Calculated properties

According to r²SCAN, Mn3Fe3Ga2 (space group Pmmm, No. 47) has a C44 of 89.7 GPa, a C55 of 93.9 GPa and a C66 of 142 GPa.
According to HSE, Ba2MnSbSe5 (space group Cmc21, No. 36) has a calculated bandgap energy of 0.00 eV.